Calculated properties

Mn1 O1 S1 Zn1 in P3m1, ε_[0001] = -1.5%, uniaxial / DFT (PBE) / lowest optical phonon at the zone centre (negative if imaginary): 75.37 cm⁻¹